At the rev-vdW-DF2 level, an ordered monolayer of the alcohol C12H26O (R-OH → RO* + H*, R = dodecyl, H* on a surface anion) on bare α-Al2O3(0001) (3.41 molecules per nm², 2 per cell) shows a gauche defect count of the molecular tails of 0 per cell, a mean molecule–substrate bond count of 1 per molecule and a mean d(O_mol–Al_surf) of 1.72 angstrom.

At the rev-vdW-DF2 level, an ordered monolayer of the alkyne C10H18 (Ge-H* + R-C≡CH → Ge-CH=CHR*, R = octyl) on 2×1 reconstruction of Ge(100) with one H at each end of every dimer (3.13 molecules per square nanometre, with 1 in the computational cell) shows a gauche defect count of the molecular tails of 0 per cell, a mean molecule–substrate bond count of 1 per molecule and a C(molecule)–Ge(surface) bond length of 1.96 angstrom.

At the rev-vdW-DF2 level, an ordered monolayer of the phosphonic acid C11H26NO3P (R-PO(OH)2 → RPO3H* + ½ H2, R = 11-aminoundecyl) on clean Ru(0001) (3.97 molecules per square nanometre, with 1 in the computational cell) shows a gauche defect count of the molecular tails of 0 per cell, a mean molecule–substrate bond count of 3 per molecule and a mean d(O_mol–Ru_surf) of 2.25 angstrom.

At the rev-vdW-DF2 level, an ordered monolayer of the phosphonic acid C10H6F17O3P (R-PO(OH)2 → RPO3H* + ½ H2, R = 1H,1H,2H,2H-perfluorodecyl) on clean W(110) (2.83 molecules per square nanometre, with 1 in the computational cell) shows a gauche defect count of the molecular tails of 0 per cell, a mean molecule–substrate bond count of 3 per molecule and a mean d(O_mol–W_surf) of 2.26 angstrom.

According to rev-vdW-DF2, an ordered monolayer of the carboxylic acid C5H10O2 (R-COOH → RCOO* + ½ H2, R = butyl) on clean Co(0001) (5.44 molecules per square nanometre, with 2 in the computational cell) has a gauche defect count of the molecular tails of 0 per cell, a mean molecule–substrate bond count of 2 per molecule and a mean d(O_mol–Co_surf) of 1.98 angstrom.

At the rev-vdW-DF2 level, an ordered monolayer of the amine C8H19N (R-NH2 → RNH2*, R = octyl) on clean Mo(110) (3.58 molecules per square nanometre, with 1 in the computational cell) shows a gauche defect count of the molecular tails of 0 per cell, a mean molecule–substrate bond count of 1 per molecule and a N(molecule)–Mo(surface) bond length of 2.32 angstrom.

At the rev-vdW-DF2 level, an ordered monolayer of the phosphonic acid C12H27O3P (R-PO(OH)2 → RPO3H* + H*, R = dodecyl, H* on a surface anion) on clean anatase TiO2(101) surface (2.58 molecules per square nanometre, with 1 in the computational cell) shows a gauche defect count of the molecular tails of 0 per cell, a mean molecule–substrate bond count of 2 per molecule and a mean d(O_mol–Ti_surf) of 2.01 angstrom.

According to rev-vdW-DF2, an ordered monolayer of the phosphonic acid C10H6F17O3P (R-PO(OH)2 → RPO3* + H2, R = 1H,1H,2H,2H-perfluorodecyl) on clean Cu(111) (2.6 molecules per square nanometre, with 1 in the computational cell) has a gauche defect count of the molecular tails of 0 per cell, a mean molecule–substrate bond count of 4 per molecule and a mean d(O_mol–Cu_surf) of 2.04 angstrom.

According to rev-vdW-DF2, an ordered monolayer of the thiol C11H24S (R-SH → RS* + ½ H2, R = undecyl) on clean Pt(111) (4.28 molecules per square nanometre, with 2 in the computational cell) has a gauche defect count of the molecular tails of 0 per cell, a mean molecule–substrate bond count of 2.5 per molecule and a mean d(S_mol–Pt_surf) of 2.43 angstrom.

According to rev-vdW-DF2, an ordered monolayer of the sulfonic acid C8H18O3S (R-SO3H → RSO3* + H*, R = octyl, H* on a surface anion) on bare (001)-oriented monoclinic WO3 surface (3.69 molecules per square nanometre, with 2 in the computational cell) has a gauche defect count of the molecular tails of 0 per cell, a mean molecule–substrate bond count of 1 per molecule and a mean d(O_mol–W_surf) of 2.08 angstrom.

At the rev-vdW-DF2 level, an ordered monolayer of the thiol C4H10S (R-SH → RS* + ½ H2, R = butyl) on clean Au(111) (3.92 molecules per square nanometre, with 2 in the computational cell) (remark: without the metal adatoms that real thiolates bind; without the herringbone reconstruction) shows a gauche defect count of the molecular tails of 0 per cell, a mean molecule–substrate bond count of 2 per molecule and a mean d(S_mol–Au_surf) of 2.48 angstrom.

At the rev-vdW-DF2 level, an ordered monolayer of the phosphonic acid C12H27O3P (R-PO(OH)2 → RPO3H* + ½ H2, R = dodecyl) on clean Ta(110) (4.35 molecules per square nanometre, with 1 in the computational cell) shows a gauche defect count of the molecular tails of 0 per cell, a mean molecule–substrate bond count of 2 per molecule and a mean d(O_mol–Ta_surf) of 2.13 angstrom.

At the rev-vdW-DF2 level, an ordered monolayer of the thiol C4H10S (R-SH → RS* + ½ H2, R = butyl) on clean Ir(111) (3.93 molecules per square nanometre, with 1 in the computational cell) shows a gauche defect count of the molecular tails of 0 per cell, a mean molecule–substrate bond count of 3 per molecule and a mean d(S_mol–Ir_surf) of 2.55 angstrom.

According to rev-vdW-DF2, an ordered monolayer of the amine C10H6F17N (R-NH2 → RNH2*, R = 1H,1H,2H,2H-perfluorodecyl) on bare (001)-oriented monoclinic HfO2 surface (3.79 molecules per square nanometre, with 1 in the computational cell) has a gauche defect count of the molecular tails of 1 per cell, a mean molecule–substrate bond count of 1 per molecule and a N(molecule)–Hf(surface) bond length of 2.34 angstrom.

According to rev-vdW-DF2, an ordered monolayer of the phosphonic acid C8H19O3P (R-PO(OH)2 → RPO3H* + ½ H2, R = octyl) on unfunctionalized TiN(100) (4.48 molecules per square nanometre, with 2 in the computational cell) has a gauche defect count of the molecular tails of 0 per cell, a mean molecule–substrate bond count of 2 per molecule and a mean d(O_mol–Ti_surf) of 2.07 angstrom.

According to rev-vdW-DF2, an ordered monolayer of the thiol C18H38S (R-SH → RS* + H*, R = octadecyl, H* on a surface anion) on bare wurtzite ZnO(10-10) (3.98 molecules per square nanometre, with 2 in the computational cell) has a gauche defect count of the molecular tails of 0 per cell, a mean molecule–substrate bond count of 1.5 per molecule and a mean d(S_mol–Zn_surf) of 2.35 angstrom.